Calculated properties

At the LAK on r²SCAN geometries level, an O atom (bonded to 2 In, 1 Ga and 1 Zn at 1.84 to 2.29 Å) in glassy InGaZnO4 (defect-free, quenched sample 3) (remark: such values missed their lab check; a learned potential made the glass) shows a nuclear quadrupole coupling constant C_Q of ¹⁷O of -1.52 MHz.